DFT results

Rh2Co3 in I4/mmm, (101) surface, 10.3 Å film / WC / net magnetic moment μ 1.13 μ_B/atom
GdCo2B2, (101) surface slab, about 10 Å thick, with Fe for the outermost Co / r²SCAN / net magnetic moment μ 1.59 μ_B/atom
ZnCo3Te4O12 in P-1, triclinic / HSE06 (remark: not the ground state) / net magnetic moment μ 0.45 μ_B/atom
CrMn2Ga(110) surface in P4/mmm, tetragonal, 8.0 Å film / r²SCAN (remark: doubtful) / net magnetic moment μ 2.01 μ_B/atom
RuFeRhGa in F-43m, cubic / WC / net magnetic moment μ 1.02 μ_B/atom
iron pernitride in Pnnm, orthorhombic / PBEsol / net magnetic moment μ 0.02 μ_B/atom
Fe8Pt in I4/mmm, tetragonal / PBEsol / net magnetic moment μ 2.22 μ_B/atom
Cs2NaTiBr6(110) surface in Fm-3m, cubic, 15.4 Å film / LDA / net magnetic moment μ 0.10 μ_B/atom